Simulation summary

Within RPBE ΔSCF on r2SCAN+rVV10 geometries, a surface Ti atom (bonded to 5 N, and to S of the adsorbate; level with the adsorbate-free surface's top heavy atom; one of 2 alike) beside the adsorbed product of the step H2S → SH* + H* (H2S dissociates at a bond to H) on pristine TiN (100) facet (adsorbate coverage of 0.86 per nm²) (remark: its lab check passed, but had no case like this; its calibration, in a metal, may not carry over; the product may have lower forms) is found to have a core-level Ti 2p3/2 binding energy (from the Fermi level, calibrated to one measured line) of 455.00 eV.
A surface Ti atom (bonded to 5 O, and to Cl of the adsorbate; 0.9 Å below the adsorbate-free surface's top heavy atom) beside reacted MoO2Cl2 (split into ClMoO2 (on O and Ti) and Cl (on Ti)) on bare (110)-oriented surface of rutile-structured TiO2 (adsorbate coverage of 0.87 per nm²) was studied in r2SCAN ΔSCF on r2SCAN+rVV10 geometries (remark: its lab check passed, but had no case like this; its calibration, in a metal, may not carry over; other products may be lower; less sure, as electrons probably drifted into a level that the hole pulls down; less sure for a transition metal in a compound), where its core-level Ti 2p3/2 binding energy (from the vacuum level of the adsorbate-free surface, calibrated to one measured line) equals 463.92 eV.
Within PBEsol ΔSCF on r2SCAN geometries, a Ti atom (bonded to 2 O at 2.01 to 2.12 Å, 3 N at 2.07 to 2.16 Å and 1 Al at 2.88 Å; bonded to the added Al; in the electrode's outer plane that the polarization points towards) at Al on Zr's site (2.8 Å into the orthorhombic Hf0.5Zr0.5O2 from the electrode's outer plane that the polarization points towards) in a stack of orthorhombic Hf0.5Zr0.5O2 sandwiched between two TiN(111) electrodes (remark: atoms' shifts narrowly missed their lab check; one small model of the interface; the stack's own moments are left out) is found to have a core-level Ti 2p3/2 binding energy (from the Fermi level, calibrated to one measured line) of 455.40 eV, a core-level Ti 2p binding-energy shift (relative to the mean line inside the electrode without the defect) of -0.17 eV, an initial-state part of the Ti 2p shift (relative to the mean line inside the electrode without the defect) of -0.14 eV and a final-state (screening) part of the Ti 2p shift (relative to the mean line inside the electrode without the defect) of -0.03 eV.
Within r2SCAN ΔSCF on r2SCAN+rVV10 geometries, a surface Ti atom (bonded to 8 Si, and to Cl of the adsorbate; level with the adsorbate-free surface's top heavy atom; one of 3 alike) beside reacted WCl5 (split into Cl4W (on Si and Ti) and Cl (on Ti)) on bare C54-TiSi2(001) (coverage 0.64 per nm²) (remark: its lab check passed, but had no case like this; the thin slab distorts; the surface is metastable, as it has a lower form; its calibration, in a metal, may not carry over; other products may be lower) is found to have a core-level Ti 2p3/2 binding energy (from the Fermi level, calibrated to one measured line) of 454.10 eV.
A Ti atom (bonded to 6 N at 1.96 to 2.34 Å; bonded to the added N; 0.3 Å into the electrode from the electrode's outer plane) at N on O's site (1.5 Å into the monoclinic HfO2(010) from the electrode's outer plane) in a stack of monoclinic HfO2(010) between TiN(001) electrodes with 7.5 more O per nm² was studied in PBEsol ΔSCF on r2SCAN geometries (remark: atoms' shifts narrowly missed their lab check; one small model of the interface; includes a wider rearrangement of the stack), where its core-level Ti 2p3/2 binding energy (from the Fermi level, calibrated to one measured line) equals 455.53 eV, its core-level Ti 2p binding-energy shift (relative to the mean line inside the electrode without the defect) equals -0.04 eV, its initial-state part of the Ti 2p shift (relative to the mean line inside the electrode without the defect) equals -0.44 eV and its final-state (screening) part of the Ti 2p shift (relative to the mean line inside the electrode without the defect) equals 0.40 eV.